Formula; Space group; Case; Theory; Calculated smallest direct gap [eV]
GeSi5; Imm2; (010) surface, 5.8 Å film, hydrogen-capped; PBE0@PBE; 2.780
zirconium triselenide; No. 11; -; r²SCAN+rVV10; 0.557